{"formula": "gas-phase reaction ScCp2(OMe) → ScCp2 + OMe", "xc": "ωB97M(2)//PBE0-D3(BJ)", "remark": "not checked against measurements", "enthalpy of bond dissociation at 298 K [kJ mol⁻¹]": 448.9}
{"formula": "amorphous multicomponent oxide with In, Ga and Zn cations in a mole ratio of 4:1:1", "case": "O atom (neighbours Zn at 1.91 Å (which has 4 O), In at 2.17 Å (6 O), In at 2.21 Å (6 O), In at 2.23 Å (6 O); 2.35 Å from the defect) at interstitial H (charge 0; as H on metal; nearest metals Zn at 2.0 Å, In at 2.2 Å, Zn at 2.6 Å, In at 2.8 Å and In at 3.1 Å)", "xc": "HSE06 on r2SCAN geometries", "remark": "a learned potential made the glass; the structure isn't a minimum in HSE06; this form is never the stable one in HSE06", "spin-up minus spin-down s-electron count in the atomic PAW sphere [electrons]": 0.004, "p-electron spin moment of the atom within its PAW sphere [electrons]": 0.063}
{"formula": "monoclinic zirconia", "sg": "P21/c", "case": "Mg_Zr, in the q = 0 charge state", "xc": "DFT-r2SCAN", "remark": "such values missed their lab check", "O 1s EB(defective) − EB(pristine) in the initial-state picture for an atom 2.4 Å from the defect centre [eV]": -0.18, "O 1s EB(defective) − EB(pristine) in the initial-state picture for an atom 3.5 Å from the defect centre [eV]": -0.07, "O 1s EB(defective) − EB(pristine) in the initial-state picture for an atom 3.6 Å from the defect centre [eV]": 0.05, "O 1s EB(defective) − EB(pristine) in the initial-state picture for an atom 4.6 Å from the defect centre [eV]": 0.19}
{"formula": "wurtzite GaN containing 25 at.% indium relative to total cations", "case": "fully relaxed, single Ga36In12N48 SQS, single domain", "xc": "DFT-r2SCAN", "remark": "not checked against measurements", "stress-form piezoelectric constant (e33) [C/m2]": 0.88, "stress-form piezoelectric constant (e31) [C/m2]": -0.47, "stress-form piezoelectric constant (e15) [C/m2]": -0.32, "e31,f [C/m2]": -0.72}
{"formula": "bulk solid phase of MgCl2", "sg": "R-3m", "case": "etch reaction MgCl2(s) + PMe3(g) → MgCl2(PMe3)(g)", "xc": "ωB97M-V//r2SCAN+rVV10", "remark": "only r2SCAN+rVV10 has a lab check's verdict", "ΔE_rxn per atom removed (overall reaction) [eV]": 1.61}
{"formula": "amorphous hydrogenated silicon with 10 at.% hydrogen content (simulated as H12Si108)", "case": "reaction Si-H + HF → Si-F + H2 of one molecule with one Si-H bond, at one 1.49 Å bond picked for a low transition state, with the attacked Si bonded to H at 1.49, H at 1.49, Si at 2.30 and Si at 2.30 Å, and the leaving H to Si at 1.49 Å, the 1st of 2 such", "xc": "PBE0-D3(BJ) on r2SCAN+rVV10 geometries", "remark": "a learned potential made the glass; the highest of 2 saddles", "calculated Eg (Γ point, TS) [eV]": 2.11}
{"formula": "gas-phase dissociation SnF4(PMe3)⁺ → SnF4 + PMe3⁺", "xc": "ωB97M-V//ωB97X-D3(BJ)", "remark": "not checked against measurements", "0 K dissociation energy [eV]": 0.20}
{"formula": "[NiF2(OH)(H2O)3]− in water", "case": "distorted octahedral, triplet", "xc": "ωB97M-V/SMD//B3LYP-D4 with no outer waters", "Ni IAO atomic charge [e]": 1.40, "IAO charge per coordinated F (avg.) [e]": -0.85, "⟨q_IAO⟩ of the H₂O ligands [e]": 0.02, "q_IAO(OH ligand) [e]": -0.76, "most positive IAO partial charge among the hydrogen atoms [e]": 0.424, "spin population on Ni": 1.78}
{"formula": "amorphous In-Zn-O with In:Zn = 1:2", "case": "O atom (bonded to 3 In and 1 Zn; 2.97 Å from the defect) at interstitial H (charge +1; as a hydroxyl; nearest metals Zn at 2.5 Å, In at 2.5 Å, In at 2.7 Å, In at 2.7 Å and In at 2.8 Å)", "xc": "DFT-r2SCAN", "remark": "not checked against measurements; a learned potential made the glass; without the cell's charged background, about 0.2 eV higher per unit of positive charge; with the core hole its sign may differ", "O 1s XPS binding energy shift (initial-state approximation) referenced to the mean of all O sites in the defect-free film [eV]": 0.11, "O 1s binding energy shift in the initial-state approximation, relative to the same atom without the defect [eV]": 0.13}
{"formula": "reaction HI* → H* + I* on Si-terminated TiSi(210) (axes b < c < a)", "xc": "harmonic transition-state theory on RPBE//rev-vdW-DF2", "remark": "the saddle is mainly another motion than the bond's breaking", "log10(kf/s⁻¹) at 200 °C": 11.9, "log10(kf/s⁻¹) at 300 °C": 12.1, "log10(kf/s⁻¹) at 400 °C": 12.3, "log10(k_rev/s⁻¹) at 300 °C, per site at unit coverages": 4.4, "log10 of the reaction probability per incident gas molecule at 300 °C": -1.5}
{"formula": "the gas-phase dissociation B(allyl)Cl2 → B(allyl)Cl + Cl", "xc": "CCSD(T)//ωB97X-D3(BJ)", "remark": "not checked against measurements", "bond dissociation energy at 0 K [eV]": 4.60}
{"formula": "InGaZnO4", "sg": "P2/m", "case": "interstitial F, Ga and Zn ordered in rows, charge 0, spin 1/2, about Cs symmetry", "xc": "r2SCAN on HSE06 geometries", "integrated spin density summed over all F sites [electrons]": 0.03, "integrated spin density summed over all Ga sites [electrons]": -0.02, "integrated spin density summed over all In sites [electrons]": 0.00, "integrated spin density summed over all O sites [electrons]": 0.97, "integrated spin density summed over all Zn sites [electrons]": 0.02}